DFT results

monoclinic Bi₄Sc₂Ba₃ in C2/m, no. 12, (100) in-plane biaxial strain of -1.5% by DFT-r2SCAN -> cell volume per atom 39.0 Å³ per atom
Ag2HfWO6 in R3 by r2SCANh -> strong-absorption edge at α = 10 × 10⁴ cm⁻¹ 3.615 eV, R at 589 nm 15.71 %, index of refraction n for 589 nm light 2.313, extinction coefficient κ (λ = 589 nm) 0.000, index of refraction n for 193 nm light 2.226, extinction coefficient κ (λ = 193 nm) 0.902
tetragonal CuPt₄Ni₄ in I4/mmm, no. 139, (110) in-plane biaxial strain of +3% by EAM (force field) -> cell volume per atom 12.5 Å³ per atom
triclinic ordered Sr₅N₂Se₀.₅S₁.₅ in P1, no. 1 by DFT-HSE06 -> cell volume per atom 25.4 Å³ per atom
tetragonal CoTi₅ in P4/mmm, no. 123 by PET-OMat-S (machine-learned potential) -> cell volume per atom 15.8 Å³ per atom
hexagonal La₅As₃ in P6₃/mcm, no. 193 by SevenNet-0 (machine-learned potential) (remark: doubtful: it relaxed to a cell whose proportions differ from the given one's by over 8%; without LO-TO splitting) -> highest-frequency Γ mode without LO–TO splitting 151 cm⁻¹
orthorhombic CuBa₂O₃ in Immm, no. 71, (001) in-plane biaxial strain of +2.4% by DFT-PBEsol -> cell volume per atom 17.1 Å³ per atom
orthorhombic BaP₂O₄H₄ in Ccce, no. 68, uniaxially strained by +0.5% along [001] by BLYP+D3(BJ) (remark: doubtful: it relaxed to a cell whose proportions differ from the given one's by over 8%) -> electron effective mass 0.58 m₀
WTiMo2Te8 in Imm2 by r2SCAN+rVV10 -> cell volume per atom 26.1 Å³ per atom
Pt3TiTeSe7 in Cm, -0.8% biaxial strain in the (001) plane by r2SCAN+D3(BJ) -> cell length a 11.53 angstrom, unit-cell parameter b 7.330 angstrom, c-axis length 8.466 angstrom, theoretical density 8.137 g cm⁻³, nearest-neighbor distance averaged over all atoms 2.494 angstrom, shortest Te–neighbor distance in the first coordination shell 2.637 angstrom
triclinic Cu₁₂PtNi in P-1, no. 2 by DFT-PBEsol -> cell volume per atom 11.6 Å³ per atom
monoclinic Ni₈PtFeMn₂ in Cm, no. 8, (100) in-plane biaxial strain of +0.8% by DFT-HSE06 -> electronic DOS in a window of about ±0.4 eV centered on the Fermi energy 0.200 states/eV per atom, degree of spin polarisation around EF 4.96 %, maximum local spin moment 3.929 Bohr magnetons
scheelite-type MoBaO₄, uniaxially strained by -3% along [100] by DFT-PBEsol -> computed band gap 3.99 eV; vs experimental value: unstrained MoBaO4 (scheelite, I41/a): optical gap 4.5 eV (powder, ball-milled 5 h at 500 rpm, crystallite size 24 nm, UV-Vis absorption)
trigonal Pt₄VSi₅ in P3m1, no. 156, (0001) in-plane biaxial strain of +1.6% by r2SCAN+SOC -> cell volume per atom 16.4 Å³ per atom
Co2Ag3Al3 in P4/mmm, at 7.5 GPa by DFT-PBEsol -> net spin moment 0.09 μB/atom
trigonal Ti₂RuO₆ in P312, no. 149, constrained to the TaTi₂O₆ lattice by DFT-r2SCAN -> nearest-neighbor distance averaged over all atoms 1.996 angstrom, mean Ru-site bond distance (CN = 6) 2.012 angstrom
Cs5CuAs2 in R-3m by DFT-PBEsol -> cell volume per atom 37.2 Å³ per atom
rhombohedral Ag₃Na₃As₂ in R-3m, no. 166 by DFT-r2SCAN -> cell volume per atom 23.1 Å³ per atom
BaOCl in C2/m by DFT-PBEsol (remark: doubtful) -> mh* (harmonic average over directions) 6.551 m₀
triclinic BiPb₂SbTe₅ in P1, no. 1 by DFT-PBEsol -> cell volume per atom 34.2 Å³ per atom
YCd4 in P21/m, on the lattice of YGa4 by DFT (LDA) -> computed band gap 0.00 eV
trigonal ZnLiNaO₂ in P3m1, no. 156, uniaxially strained by -3.6% along [0001] by DFT-HSE06 -> computed band gap 3.44 eV
triclinic C₂H₈ClN₅O in P-1, no. 2, uniaxially strained by -3% along [001] by SCAN0 -> computed band gap 6.75 eV
rhombohedral SnS₂ in R-3m, no. 166, uniaxially strained by -1.2% along [1-100] by HSE06+D3 -> cell volume per atom 23.5 Å³ per atom
monoclinic C₄Cl₆ in C2/m, no. 12 by vdW-DF3-opt1 -> mh* (harmonic average over directions) 1.834 m₀
tetragonal Rh₄CoCr₂V in I4/mmm, no. 139, P = 3 GPa by SevenNet-0 (machine-learned potential) -> cell volume per atom 13.1 Å³ per atom
tetragonal Cu₂Y₂O₅ in P4₂/m, no. 84 by PET-OMat-S (machine-learned potential) -> C44 20.85 GPa, VRH Poisson's ratio 0.358, polycrystalline longitudinal sound velocity 5.853 km s⁻¹, polycrystalline shear wave velocity 2.752 km s⁻¹, elastic Debye temperature θD 402.0 K
trigonal ordered SnS₀.₂Se₁.₆Te₀.₂ in P3m1, no. 156, constrained to the Pt₅SSe₈Te lattice by DFT (LDA) -> electronic DOS in a window of about ±0.4 eV centered on the Fermi energy 0.262 states/eV per atom
Hf2VS2Se4 in P-3m1, +1.6% uniaxial strain along [0001], other dimensions held by DFT (LDA) -> net spin moment 0.12 μB/atom
trigonal PbCu₂SrSb₂ in P-3m1, no. 164 by DFT-r2SCAN -> electronic DOS in a window of about ±0.2 eV centered on the Fermi energy 0.153 states/eV per atom, VRH shear modulus G 29.70 GPa, Young's modulus (Voigt–Reuss–Hill average) 75.75 GPa, C11 114.0 GPa, C12 48.92 GPa, C13 33.82 GPa
rhombohedral SbAlO₃ in R3m, no. 160 by DD-r2SCANH -> computed direct gap Eg,dir 4.936 eV
β-GaSe, +1% strain along [0001], no Poisson relaxation by B3LYP -> strong-absorption edge at α = 10 × 10⁴ cm⁻¹ 3.855 eV, R at 589 nm 21.79 %, index of refraction n for 589 nm light 2.751, extinction coefficient κ (λ = 589 nm) 0.000, index of refraction n for 193 nm light 1.986, extinction coefficient κ (λ = 193 nm) 2.116; vs experimental value: unstrained GaSe (phase not stated): refractive index 2.94 (at 589 nm)